monoclinic (P21/c) HfO2 with Al on 6.25% of the cation sites and Ta on 6.25% of the cation sites, stress-free, one quasi-random Hf28Al2Ta2O64 cell | GGA-PBEsol | mean static k value at fixed strain: 18.8 | minimum principal static dielectric constant (clamped, constant strain): 15.6 | intermediate principal static dielectric constant (strain-clamped): 19.6 | largest eigenvalue of the static dielectric tensor at fixed strain: 21.4
undoped tetragonal HfO2 (P42/nmc) with charge-uncompensated vacancies on 4.69% of O sites, unstrained Hf32O61 supercell | r2SCAN meta-GGA (remark: the same calculation in r2SCAN+rVV10 missed its lab check; the tetragonal cell is distorted, and is tetragonal only on average; the cell is held, and may deform if free) | mean static k value at fixed strain: 48.7 | minimum principal static dielectric constant (clamped, constant strain): 18.6 | intermediate principal static dielectric constant (strain-clamped): 57.2 | largest eigenvalue of the static dielectric tensor at fixed strain: 70.2
tetragonal ZrO2 in P42/nmc with Sc at 6.25% of the cation sites, compensating O vacancies at 1.56% and non-compensating O vacancies at 1.56% of the O sites, 0 GPa, Zr30Sc2O62 quasirandom supercell, single configuration | GGA-PBEsol (remark: the same calculation in r2SCAN+rVV10 missed its lab check) | mean static k value at fixed strain: 46.5 | minimum principal static dielectric constant (clamped, constant strain): 21.6 | intermediate principal static dielectric constant (strain-clamped): 56.3 | largest eigenvalue of the static dielectric tensor at fixed strain: 61.6
Ti-substituted HfO2 (monoclinic, P21/c) with a Ti cation fraction of 12.5%, ε_xx = ε_yy = 0% referred to the polar phase's (001) plane, this phase's own lowest-energy orientation, one SQS realization, Hf28Ti4O64 | r2SCAN meta-GGA (remark: not checked against measurements) | mean static k value at fixed strain: 20.4 | out-of-plane static permittivity at fixed strain, long axis along the film normal and twofold axis in plane: 16.4 | mean electronic dielectric constant: 4.84 | minimum principal static dielectric constant (clamped, constant strain): 15.7 | intermediate principal static dielectric constant (strain-clamped): 22.3 | largest eigenvalue of the static dielectric tensor at fixed strain: 23.2